First-principles data

formula	case	theory	remark	result
P diffusion along the Σ7 (321)[-111] symmetric tilt grain boundary in fcc Rh	-	RPBE	the same calculation in r2SCAN missed its lab check	migration barrier of the pair of substitutional P and a vacancy on Rh sites (along [-111]) 0.92 eV; migration barrier of the pair of substitutional P and a vacancy on Rh sites (along [1-45]) 1.41 eV; migration barrier of the P interstitial or interstitialcy (along [-111]) 1.61 eV; migration barrier of the P interstitial or interstitialcy (along [1-45]) 1.84 eV
β-Si3N4(0001) with 6.0 NH2 and 6.0 NH per nm²	reaction N-Zr(NEtMe)3* + NH3 + NH3 → N-Zr(NH2)(NEtMe)2* + HNEtMe + NH3 (co-reactant's ligand exchange; following N-H* + Zr(NEtMe)4 → N-Zr(NEtMe)3* + HNEtMe; the grafted Zr is bonded to one NH and one NH2 of the surface), 1.50 nm² cell	r2SCAN+rVV10	-	highest occupied level of the slab (before the step, relative to vacuum) -4.26 eV; lowest unoccupied level of the slab (before the step, relative to vacuum) -1.07 eV; change in the cell's outward dipole (at the transition state, from the surface before the step) 0.28 e Å
slab model of the orthorhombic Pbcn ZrO2 (011) surface (free-standing, 8 cation layers)	indices in the a, b, c = 5.0, 5.6, 5.2 Å setting, adsorbate-free	one-shot HSE06 on r2SCAN+rVV10 orbitals and geometries	not checked against measurements; the Pbcn crystal isn't quite a minimum; it may have no barrier to the lower form; only metastable; the k-mesh can miss a band edge	electron affinity (mean of both faces) 1.36 eV
α-GaN	Mn(Ga)-V(N) associate, charge -1, spin 2, about C1 symmetry, nucleus: Ga with 3 N at 1.96 to 2.00 Å, 2.82 Å from the atom with the most spin	PBEsol on HSE06 geometries	may be spin-contaminated; the sign means little, as η is near 1	quadrupole coupling eQVzz/h of ⁶⁹Ga -12.8 MHz
near-interface Si dangling bond with three C back-bonds at nitrided SiO2 on polar-face 4H-SiC	0.7 Å into the 4H-SiC from interface 1, the Si face, (0001), of 4H-SiC against nitrided SiO2, total charge 0, reaction: Si• + NH3 → Si-NH2 + H	r2SCAN+rVV10	one path at one site in one model; the bonds that change differ from those named; not checked against measurements	reverse barrier 0.30 eV
interstitial H in amorphous In-Ti oxide (In:Ti = 5:1)	Fermi level at the conduction band minimum, against ½H2	DD-PBE0	a learned potential made the glass; not checked against measurements; single trapped electrons weren't searched, and may be lower in hybrids; some of its traps are shallow in r2SCAN, and may ionise in a larger cell	standard deviation over sites of the formation energy (charge -1) 0.40 eV
reactant complex of the gas-phase abstraction Cu(iPr-amd) + NH2 → Cu(CH3CH(CH2)NC(CH3)NCH(CH3)CH3) + NH3	doublet; iPr-amd: N,N'-diisopropylacetamidinate	ωB97M-V//ωB97X-D3(BJ)	not checked against measurements	enthalpy at 298 K relative to the separated reactants -230.9 kJ/mol
a-In-Zn-O (cation ratio In:Zn = 2:1)	In atom (bonded to 6 O; 3.93 Å from the defect) at an O vacancy (charge 0; the missing O was bonded to 3 In; nearest metals In at 1.7 Å, In at 2.1 Å, In at 3.4 Å, In at 3.6 Å and In at 3.8 Å)	HSE06 on r2SCAN geometries	such values missed their lab check, which had only other elements; a learned potential made the glass; it may ionize in a larger cell	quadrupole coupling C_Q of ¹¹⁵In -202 MHz